{"compound": "Li₂RuSbO₆", "space_group": "Pnn2, No. 34", "method": "a test of r2SCAN's magnetic order (no splitting calculated)", "mean altermagnetic splitting in HSE06 [eV]": 0.000}
{"compound": "NaMnO₂", "space_group": "C2/c, No. 15", "method": "a study of an altermagnet's splitting in HSE06 (with r2SCAN's k-mesh correction)", "remark": "from a coarse k-mesh", "mean altermagnetic splitting in HSE06 [eV]": 0.141}
{"compound": "NiMnCl₄", "space_group": "Fdd2, No. 43", "method": "a study of an altermagnet's splitting in HSE06 (with r2SCAN's k-mesh correction)", "remark": "from a coarse k-mesh", "mean altermagnetic splitting in HSE06 [eV]": 0.093}
{"compound": "γ-MnO(OH)", "method": "a test of r2SCAN+U+rVV10's magnetic order (no splitting calculated)", "mean altermagnetic splitting in HSE06 [eV]": 0.000}
{"compound": "Ca₂GdRuO₆", "space_group": "C2/m, No. 12", "method": "a test of r2SCAN's magnetic order (no splitting calculated)", "mean altermagnetic splitting in HSE06 [eV]": 0.000}
{"compound": "Fe2O(PO4)", "space_group": "C2/c", "method": "a study of an altermagnet's splitting in HSE06 (with r2SCAN+U's k-mesh correction)", "remark": "from a coarse k-mesh", "mean altermagnetic splitting in HSE06 [eV]": 0.304}
{"compound": "Cs₂Cu₄ClF₁₁", "space_group": "P2/c, No. 13", "method": "a study of an altermagnet's splitting in HSE06 (with r2SCAN's k-mesh correction)", "remark": "from a coarse k-mesh", "mean altermagnetic splitting in HSE06 [eV]": 0.012}
{"compound": "Mn₂CrF₆", "space_group": "P4₂/mnm, No. 136", "method": "a study of an altermagnet's splitting in HSE06 (with r2SCAN+U's k-mesh correction)", "mean altermagnetic splitting in HSE06 [eV]": 0.081}
{"compound": "Ba₄Fe₂S₄I₅", "space_group": "I4/m, No. 87", "method": "a test of r2SCAN+rVV10's magnetic order (no splitting calculated)", "mean altermagnetic splitting in HSE06 [eV]": 0.000}
{"compound": "CrVI₂Br₂", "space_group": "C2/c, No. 15", "method": "a study of an altermagnet's splitting in HSE06 (with r2SCAN+U+rVV10's k-mesh correction)", "mean altermagnetic splitting in HSE06 [eV]": 0.039}
{"compound": "Y₂NiFeO₆", "space_group": "P2₁/c, No. 14", "method": "a test of r2SCAN+U's magnetic order (no splitting calculated)", "mean altermagnetic splitting in HSE06 [eV]": 0.000}
{"compound": "Mn2Fe3F15", "space_group": "C2", "method": "a study of an altermagnet's splitting in HSE06 (with r2SCAN+U's k-mesh correction)", "remark": "from a coarse k-mesh", "mean altermagnetic splitting in HSE06 [eV]": 0.147}
{"compound": "AgF₂", "space_group": "P4₁2₁2, No. 92", "method": "a study of an altermagnet's splitting in HSE06 (with r2SCAN's k-mesh correction)", "mean altermagnetic splitting in HSE06 [eV]": 0.070}
{"compound": "NiSeO₃", "space_group": "Pnma, No. 62", "method": "a study of an altermagnet's splitting in HSE06 (with r2SCAN+U's k-mesh correction)", "mean altermagnetic splitting in HSE06 [eV]": 0.028}
{"compound": "KTcF6", "space_group": "P42/mcm", "method": "a study of an altermagnet's splitting in HSE06 (with r2SCAN+rVV10's k-mesh correction)", "mean altermagnetic splitting in HSE06 [eV]": 0.001}
{"compound": "KFeO2", "space_group": "Ima2", "method": "HSE06 hybrid DFT", "mean altermagnetic splitting in HSE06 [eV]": 0.055}
{"compound": "KOsWO₆", "space_group": "Imma, No. 74", "method": "a study of an altermagnet's splitting in HSE06 (with r2SCAN+rVV10's k-mesh correction)", "mean altermagnetic splitting in HSE06 [eV]": 0.034}
{"compound": "NaFeO₂", "space_group": "Pna2₁, No. 33", "method": "a study of an altermagnet's splitting in HSE06 (with r2SCAN's k-mesh correction)", "mean altermagnetic splitting in HSE06 [eV]": 0.024}
{"compound": "NiOsS4", "space_group": "P21/c", "method": "a test of r2SCAN's magnetic order (no splitting calculated)", "mean altermagnetic splitting in HSE06 [eV]": 0.000}
{"compound": "LiCa₂FeN₂", "space_group": "P4₂/mcm, No. 132", "method": "a study of an altermagnet's splitting in HSE06 (with r2SCAN's k-mesh correction)", "mean altermagnetic splitting in HSE06 [eV]": 0.050}
{"compound": "LiNbO3-type PbNiO₃", "method": "a study of an altermagnet's splitting in HSE06 (with r2SCAN+U+rVV10's k-mesh correction)", "remark": "from a coarse k-mesh", "mean altermagnetic splitting in HSE06 [eV]": 0.029}
{"compound": "LiRe2O6", "space_group": "P42/mnm", "method": "a test of r2SCAN's magnetic order (no splitting calculated)", "mean altermagnetic splitting in HSE06 [eV]": 0.000}
{"compound": "RbCuCl₃", "space_group": "Pbcn, No. 60", "method": "a test of r2SCAN's magnetic order (no splitting calculated)", "mean altermagnetic splitting in HSE06 [eV]": 0.000}
{"compound": "ZnMn2OF4", "space_group": "Imm2", "method": "a study of an altermagnet's splitting in HSE06 (with r2SCAN+U's k-mesh correction)", "remark": "from a coarse k-mesh", "mean altermagnetic splitting in HSE06 [eV]": 0.028}
{"compound": "Gd₆CoCl₁₀", "space_group": "P1̄, No. 2", "method": "a test of r2SCAN+rVV10's magnetic order (no splitting calculated)", "mean altermagnetic splitting in HSE06 [eV]": 0.000}
{"compound": "double perovskite La₂CuRuO₆", "method": "a test of r2SCAN's magnetic order (no splitting calculated)", "mean altermagnetic splitting in HSE06 [eV]": 0.000}
{"compound": "Ni₂MnF₆", "space_group": "P4₂/mnm, No. 136", "method": "a study of an altermagnet's splitting in HSE06 (with r2SCAN+U+rVV10's k-mesh correction)", "mean altermagnetic splitting in HSE06 [eV]": 0.055}
{"compound": "MnFeSiN₃", "space_group": "P2₁, No. 4", "method": "a test of r2SCAN's magnetic order (no splitting calculated)", "mean altermagnetic splitting in HSE06 [eV]": 0.000}
{"compound": "MnFe2O2F4", "space_group": "P42/mnm", "method": "a study of an altermagnet's splitting in HSE06 (with r2SCAN+U's k-mesh correction)", "remark": "from a coarse k-mesh", "mean altermagnetic splitting in HSE06 [eV]": 0.220}
{"compound": "Li2FeCl5", "space_group": "C2/c", "method": "a test of r2SCAN+U's magnetic order (no splitting calculated)", "mean altermagnetic splitting in HSE06 [eV]": 0.000}
{"compound": "CrVO4-type VPO₄", "space_group": "Cmcm, No. 63", "method": "a test of r2SCAN+U's magnetic order (no splitting calculated)", "mean altermagnetic splitting in HSE06 [eV]": 0.000}
{"compound": "LuFeO₂(OH)₂", "space_group": "Cc, No. 9", "method": "a study of an altermagnet's splitting in HSE06 (with r2SCAN+U's k-mesh correction)", "remark": "from a coarse k-mesh", "mean altermagnetic splitting in HSE06 [eV]": 0.047}